Simulation summary

DFT (PBE) predicts that monoclinic ScAl2N3 [Cm] (ε_[100] = +1.2%, uniaxial) has a lattice constant a of 11.90 Å, a length of lattice vector b of 3.250 Å, a c of 7.635 Å, a ρ_calc of 3.262 g/cm3, an average nearest-neighbour interatomic distance of 1.934 Å and a minimum first-shell distance around Sc of 2.027 Å.

PBE+U predicts that monoclinic Li4Mg8Gd [C2/m] has a lattice constant a of 11.58 Å, a length of lattice vector b of 10.13 Å, a c of 5.770 Å and a lattice parameter β (conventional cell) of 118.7 °.

PBE+U predicts that monoclinic MgCr2F10 [C2] has a lattice constant a of 8.507 Å, a length of lattice vector b of 6.135 Å, a c of 7.520 Å and a lattice parameter β (conventional cell) of 116.1 °.

PBE+U predicts that orthorhombic Eu2IrZn2Al9 [Cmcm] has a lattice constant a of 14.21 Å, a length of lattice vector b of 7.639 Å and a c of 9.568 Å.

DFT (PBEsol) gives tetragonal Hf2Ta3Nb2C7 [I4mm] ((001) in-plane biaxial strain of -2%) a lattice constant a of 3.109 Å, a c of 31.62 Å, a ρ_calc of 12.71 g/cm3, an average nearest-neighbour interatomic distance of 2.199 Å, a minimum first-shell distance around Hf of 2.199 Å and a longest Hf bond length in the first coordination shell of 2.309 Å.

DFT (PBE) predicts that monoclinic Ta3Ge2Si4 [C2] (ε_[100] = -1%, uniaxial) has a lattice constant a of 4.826 Å, a length of lattice vector b of 8.460 Å, a c of 6.674 Å, a ρ_calc of 9.758 g/cm3, an average nearest-neighbour interatomic distance of 2.598 Å and a minimum first-shell distance around Ta of 2.622 Å.

r2SCAN meta-GGA predicts that orthorhombic ordered Sc0.5In0.5N [Pmn21] (ε_[001] = +2.4%, uniaxial) has a lattice constant a of 3.470 Å, a length of lattice vector b of 6.869 Å, a c of 5.052 Å, a ρ_calc of 5.180 g/cm3, an average nearest-neighbour interatomic distance of 2.116 Å and a minimum first-shell distance around N of 2.097 Å.

DFT (PBEsol) gives a sheet of InGaSSe a lattice constant a of 3.773 Å, an average nearest-neighbour interatomic distance of 2.498 Å and a thickness excluding van der Waals radii of 5.021 Å.

DFT (PBEsol) gives RuNiSi4 [R-3m] (at 9 GPa) a lattice constant a of 3.792 Å, a c of 19.14 Å, a ρ_calc of 5.686 g/cm3, an average nearest-neighbour interatomic distance of 2.311 Å, a minimum first-shell distance around Ru of 2.370 Å and a longest Ru bond length in the first coordination shell of 2.415 Å.

DFT (PBEsol) predicts that rhombohedral LuInGa2O6 [R3] ((0001) in-plane biaxial strain of +0.8%) has a lattice constant a of 5.289 Å, a c of 14.11 Å, a ρ_calc of 7.655 g/cm3, an average nearest-neighbour interatomic distance of 1.999 Å, a minimum first-shell distance around Lu of 2.140 Å and a longest Lu bond length in the first coordination shell of 2.271 Å.

DFT (PBE) predicts that tetragonal Ba2ZrPbO6 [P4/mmm] has a lattice constant a of 4.294 Å, a c of 8.551 Å, a ρ_calc of 7.046 g/cm3 and an average nearest-neighbour interatomic distance of 2.301 Å.

DFT (PBEsol) predicts that orthorhombic PtAgCuAl [Pmmm] ((001) in-plane biaxial strain of -1%) has a lattice constant a of 3.542 Å, a length of lattice vector b of 3.832 Å, a c of 4.138 Å, a ρ_calc of 11.63 g/cm3, an average nearest-neighbour interatomic distance of 2.609 Å and a minimum first-shell distance around Ag of 2.609 Å.